{"compound": "Si", "system": "boron-gallium pair (B_Si–Ga_Si), charge -1, spin 1/2, about C3v symmetry, nucleus: Si with 4 Si at 2.36 Å, 6.47 Å from the atom with the most spin, mean of 3 alike", "method": "DD-PBE0 on HSE06 geometries", "remark": "probably depends on the cell's size; the isotropic part lacks core polarization", "²⁹Si a_iso [MHz]": -1.90, "axial component b of the ²⁹Si hyperfine tensor (A∥ = a + 2b) [MHz]": -1.79}